We ran GGA-PBE on a (100) slab of SiGeN$_2$O [P2$_1$] (19.3 Å thick layer) and found that its surface energy is 1.58 J/m².
We ran MACE-MPA-0 (machine-learned potential) on a (010) slab of AlGa$_3$As$_3$Sb [Cm] (4.1 Å thick layer) and found that its surface energy is 0.49 J/m².
When the (110) surface of chalcopyrite CuInSe2 [I-42d] (6.1 Å film) is calculated with PBE+D3 (remark: doubtful: it includes the strain energy of another functional's geometry), the surface energy is 0.58 J/m².
We ran MACE-MPA-0 (machine-learned potential) on a (110) slab of L10 iron palladium (11.5 Å thick layer) and found that its surface energy is 1.73 J/m².
When a (110) slab of rock-salt magnesium telluride (16.7 Å thick layer) is calculated with PBEsol+D3(BJ) (remark: doubtful: it includes the strain energy of another functional's geometry), the surface energy is 0.87 J/m².
When the (11-20) surface of WMoN2 [P3m1] (7.3 Å film) is calculated with MACE-MPA-0 (machine-learned potential), the surface energy is 1.37 J/m².
We ran r²SCAN on a (11$\bar{2}$0) slab of AlInPAs [R3m] (10.2 Å thick layer) (remark: doubtful: it includes the strain energy of another functional's geometry) and found that its surface energy is 0.72 J/m².
We ran GGA-PBE on a (11$\bar{2}$0) slab of HfPdO$_3$ [R$\bar{3}$] (8.2 Å thick layer) (remark: doubtful: the cells may differ in a second way, such as a distortion that only some of them made, so their differences needn't come from the stated change) and found that its surface energy is -0.09 J/m².
When a (11$\bar{2}$0) slab of Ti$_4$CN$_3$ [R$\bar{3}$m] (4.5 Å thick layer) is calculated with PET-OMAD-S (machine-learned potential), the surface energy is 3.43 J/m².
When a (100) slab of Ti$_2$Zr$_3$N$_5$ [C2/m] (10.6 Å thick layer) is calculated with GGA-PBE, the surface energy is 1.68 J/m².
We ran r²SCAN on a (110) slab of ferroelectric sodium nitrite (14.8 Å thick layer) and found that its surface energy is 0.17 J/m².
When a (110) slab of HZO (HfZrO$_4$) [I4$_1$/a] (3.6 Å thick layer) is calculated with GGA-PBEsol, the surface energy is 0.99 J/m².
We ran GGA-PBEsol on the (010) surface of SrCaPt2Cd [Imm2] (8.8 Å film) and found that its surface energy is 1.02 J/m².
We ran GGA-PBE on the (001) surface of TiSiGe [P2/c] (9.0 Å film) (remark: doubtful: it includes the strain energy of another functional's geometry) and found that its surface energy is 1.58 J/m².
We ran GGA-PBEsol on a (010) slab of NiFeB$_2$ [Pmn2$_1$] (5.1 Å thick layer) (remark: doubtful) and found that its surface energy is 2.78 J/m².
When a (100) slab of lanthanum monosilicide (LaSi) [Cmcm] (11.5 Å thick layer) is calculated with GGA-PBE, the surface energy is 1.24 J/m².